crystal	functional	calculated least direct gap [eV]	calculated band gap with spin-orbit coupling [eV]
fergusonite lutetium niobate	HSE06	5.32	5.20